Within r²SCAN, ZnIn2SnP4 (No. 121) is found to have an rms vibrational amplitude of zinc in the c direction at 298 K of 0.104 Å, a Zn RMS displacement ⊥ c at 298 K of 0.104 Å, an rms vibrational amplitude of indium in the c direction at 298 K of 0.096 Å, an In RMS displacement ⊥ c at 298 K of 0.097 Å, an rms vibrational amplitude of tin in the c direction at 298 K of 0.088 Å and a Sn RMS displacement ⊥ c at 298 K of 0.090 Å.

Pt5TlSi (No. 123) was studied in r²SCAN, where its rms vibrational amplitude of platinum in the c direction at 298 K equals 0.077 Å, its Pt RMS displacement ⊥ c at 298 K equals 0.083 Å, its rms vibrational amplitude of thallium in the c direction at 298 K equals 0.085 Å, its Tl RMS displacement ⊥ c at 298 K equals 0.087 Å, its rms vibrational amplitude of silicon in the c direction at 298 K equals 0.077 Å and its Si RMS displacement ⊥ c at 298 K equals 0.074 Å.